Crystal & Symmetry & Method & Volume [Å³ per atom] \\
\hline
InGa3P3Sb & R3m & HSE06 & 23.7 \\